Simulation summary

BaLaSb3TeTh2 (P4/mmm) by r2SCAN => ρ 7.30 g/cm³, energy relative to competing phases 110 meV/atom, cohesive energy 4.83 eV atom⁻¹, DOS(E_F) 0.41 per eV per atom
O8Te2Zr (P2), interstitial potassium by r2SCAN, against HSE06's band edges => donor ionisation energy (E_C − E_D) 1.10 eV, ionisation energy of the defect's deepest level with respect to the closer band edge 1.10 eV